Simulation summary

YMg4Ca5(110) slab (P4/mmm), 5.5 Å thick by DFT (LDA) (remark: doubtful) → density of states within about 0.2 eV of the Fermi level 1.000 states/eV per atom